Computed values

crystal  symmetry  system  theory  remark  result
w-aluminum nitride  -  zirconium replacing aluminum adjacent to zirconium replacing aluminum (Zr_Al–Zr_Al), charge +1, spin 1/2, about Cs symmetry, nucleus: Al with 4 N at 1.85 to 1.90 Å, 3.25 Å from the atom with the most spin  r²SCAN on HSE06 geometries  -  ²⁷Al nuclear quadrupole coupling constant (NQCC) -3.52 MHz; atomic spin population (Voronoi partitioning) 0.006 electrons
α-alumina  -  nitrogen replacing oxygen adjacent to magnesium replacing aluminum (N_O–Mg_Al), charge +1, spin 1/2, about C1 symmetry, nucleus: Al with 5 O at 1.86 to 1.96 Å and 1 N at 2.06 Å, 2.06 Å from the atom with the most spin  DD-PBE0 on HSE06 geometries  -  ²⁷Al nuclear quadrupole coupling constant (NQCC) 4.39 MHz; atomic spin population (Voronoi partitioning) -0.002 electrons
bixbyite yttrium oxide  -  hydrogen interstitial defect adjacent to aluminum replacing yttrium (Hᵢ–Al_Y), charge +2, spin 1/2, on the Y site with 6 O at a mean 2.28 Å, about C1 symmetry, nucleus: Al with 4 O at 1.80 to 1.82 Å, part of the defect, 3.09 Å from the atom with the most spin  r²SCAN on HSE06 geometries  the sign means little, as η is near 1  ²⁷Al nuclear quadrupole coupling constant (NQCC) 5.68 MHz
ordered Hf₀.₅Zr₀.₅O₂  Pc  nitrogen replacing oxygen adjacent to aluminum replacing hafnium (N_O–Al_Hf), polar orthorhombic phase, Hf and Zr in alternate (001) planes, charge +3, spin 1/2, on the O site with 2 Hf and 1 Zr at a mean 2.11 Å, about C1 symmetry, nucleus: Al with 4 O at 1.79 to 1.89 Å, 1 N at 1.94 Å, 1 Hf at 2.91 Å and 1 Zr at 2.93 Å, part of the defect, 1.94 Å from the atom with the most spin  r²SCAN on HSE06 geometries  -  ²⁷Al nuclear quadrupole coupling constant (NQCC) 12.4 MHz; atomic spin population (Voronoi partitioning) 0.015 electrons
alpha-quartz silica  -  tin replacing silicon adjacent to aluminum replacing silicon (Sn_Si–Al_Si), charge 0, spin 1/2, about C1 symmetry, nucleus: Al with 4 O at 1.69 to 1.82 Å, part of the defect, 1.82 Å from the atom with the most spin  r²SCAN on HSE06 geometries  HSE06, which gave the structure, may spread the hole too far  ²⁷Al nuclear quadrupole coupling constant (NQCC) 14.4 MHz; atomic spin population (Voronoi partitioning) -0.013 electrons
hexagonal germanium dioxide  -  yttrium replacing germanium adjacent to aluminum replacing germanium (Y_Ge–Al_Ge), charge -1, spin 1/2, about C1 symmetry, nucleus: Al with 4 O at 1.72 to 1.81 Å, part of the defect, 1.81 Å from the atom with the most spin  r²SCAN on HSE06 geometries  -  ²⁷Al nuclear quadrupole coupling constant (NQCC) 11.4 MHz; atomic spin population (Voronoi partitioning) -0.011 electrons
bixbyite In2O3  Ia-3  Al on In's site next to Al on In's site, charge +1, spin 1/2, on the In site with 6 O at a mean 2.18 Å and the In site with 6 O at a mean 2.19 Å, about C1 symmetry, nucleus: Al with 6 O at 1.88 to 2.13 Å, part of the defect, 1.88 Å from the atom with the most spin  PBEsol on HSE06 geometries  -  ²⁷Al nuclear quadrupole coupling constant (NQCC) -6.88 MHz; atomic spin population (Voronoi partitioning) -0.008 electrons
ferroelectric orthorhombic hafnium oxide  -  fluorine replacing oxygen adjacent to aluminum replacing hafnium (F_O–Al_Hf), charge -1, spin 1/2, on the O site with 3 Hf at a mean 2.10 Å, about C1 symmetry, nucleus: Al with 5 O at 1.89 to 2.00 Å and 1 F at 1.94 Å, part of the defect, 3.94 Å from the atom with the most spin  PBEsol on HSE06 geometries  this charge is never the stable one; the electron may be partly the host's own  ²⁷Al nuclear quadrupole coupling constant (NQCC) 4.24 MHz; atomic spin population (Voronoi partitioning) 0.002 electrons